First-principles data

Co (0001), bare, reaction C4H9S* → C4H9* + S* at a full inhibitor layer of butanethiol (bound by BuSH → C4H9S* + ½ H2; 6.1 per nm²), 1.47 nm² cell by r²SCAN+rVV10 (remark: this method missed its lab check on layers' densities and losses; other bonds change too; the products may lie far above their lowest places) => reaction energy (to the adsorbed products) 0.88 eV